[r2SCAN+rVV10 on rescaled r2SCAN geometries] AlTiN2 (I4_1/amd), carbon trapped by the nitrogen vacancy, 3 Al and 3 Ti around the carbon atom (remark: not checked against measurements): Eb of interstitial C to the vacancy (no ZPE, Eb > 0 for attraction) = 6.85 eV, vacancy trap binding energy for the carbon interstitial (attraction positive, r2SCAN ZPVE included) = 6.88 eV
[PBEsol on rescaled r2SCAN geometries] Mo3Si (Pm-3n), C trapped at a vacancy of Si, C next to 6 Mo (remark: not checked against measurements): Eb of interstitial C to the vacancy (no ZPE, Eb > 0 for attraction) = 2.78 eV, vacancy trap binding energy for the carbon interstitial (attraction positive, r2SCAN ZPVE included) = 2.84 eV
[RPBE on rescaled r2SCAN geometries] WN (Pm-3m), C trapped at a vacancy of W, C next to 5 W (remark: not checked against measurements): Eb of interstitial C to the vacancy (no ZPE, Eb > 0 for attraction) = 1.04 eV, vacancy trap binding energy for the carbon interstitial (attraction positive, r2SCAN ZPVE included) = 1.04 eV
[r2SCAN meta-GGA] Hf (P6_3/mmc), one carbon atom captured by a single vacancy, carbon with 6 Hf in its first coordination shell (remark: not checked against measurements; a site further from the vacancy may bind it more): Eb of interstitial C to the vacancy (no ZPE, Eb > 0 for attraction) = -0.06 eV, interstitial C–vacancy binding energy including zero-point energy (positive = attractive) = -0.06 eV